Calculated properties

We ran r2SCAN+rVV10 on a free-standing (100) film of 6 cation layers cut from polar orthorhombic (Pca21) ZrO2 (polar axis c, with 1 H2O taken up on each face per 26 Å² cell) (remark: not checked against measurements) and found that its effective coordination number in cation layer 1 from the surface, averaged over both faces is 6.1, its effective coordination number in cation layer 2 from the surface, averaged over both faces is 6.6 and its effective coordination number in cation layer 3 from the surface, averaged over both faces is 6.7. When the Σ9 (7 7 10)/(-1 -1 14)[1-10] asymmetric tilt grain boundary in bcc Ta is calculated with DFT-PBEsol (remark: not checked against measurements; the work of separation may be too high; may not be converged; may depend on the cell's size), the work of separation of the interface is 4.57 J/m^2. When the gas-phase dissociation InMe2F⁻ → InMe2⁻ + F is calculated with ωB97M-V//ωB97X-D3(BJ) (remark: not checked against measurements), the reaction energy for dissociation at 0 K is 4.62 eV. When Ti substituting for Hf in monoclinic hafnia (q = -1, S = 1/2, approximately C1 symmetry) is calculated with PBEsol on HSE06 geometries, the sum of Hf atomic spin populations is 0.06 electrons, the sum of O atomic spin populations is 0.11 electrons and the sum of Ti atomic spin populations is 0.82 electrons.